DFT results

We ran PBEsol+DMFT on TiCoSi [P-62m] and found that its largest long-lived d-shell local moment in the paramagnetic state is 0.161 μB, its largest unscreened (instantaneous) d-shell local moment is 1.607 μB and its ratio of the quasiparticle effective mass to the band mass is 1.289.